With PBEsol, we obtain for NbW2CN2 in #187 (+2.4% uniaxial strain along [0001]) a density of states within about 0.2 eV of the Fermi level of 0.305 states/eV per atom.
With PW91, we obtain for SrAl2Si2 in #164 a density of states within about 0.2 eV of the Fermi level of 0.128 states/eV per atom.
With PBE+D2, we obtain for YCl in R-3m a density of states within about 0.2 eV of the Fermi level of 1.599 states/eV per atom and a mean Fermi velocity of 0.873 10⁵ m/s.
With r2SCAN, we obtain for Co3NiGeSi3 in #6 a density of states within about 0.2 eV of the Fermi level of 0.341 states/eV per atom.
Calculations on IrPt3Al6 in #156 with PBEsol yield a density of states within about 0.2 eV of the Fermi level of 0.255 states/eV per atom.
Calculations on ZrTaCN in #123 (+0.8% uniaxial strain along [001]) with PBEsol yield a density of states within about 0.2 eV of the Fermi level of 0.326 states/eV per atom, a mean Fermi velocity of 8.752 10⁵ m/s, an energy relative to the unstrained cell of 1.112 meV/atom and a uniaxial stress, positive in tension of 4.457 GPa.
Calculations on Ag2HN in #160 with PBE+D3(BJ) yield a density of states within about 0.2 eV of the Fermi level of 0.183 states/eV per atom and a mean Fermi velocity of 2.080 10⁵ m/s.
With PBEsol, we obtain for NaTl-type LiGa a density of states within about 0.2 eV of the Fermi level of 0.182 states/eV per atom, a mean Fermi velocity of 5.398 10⁵ m/s, a shear modulus (Hill average) of 29.29 GPa, a Young's modulus (Hill average) of 72.92 GPa, an elastic constant C11 of 66.70 GPa and an elastic constant C12 of 38.15 GPa.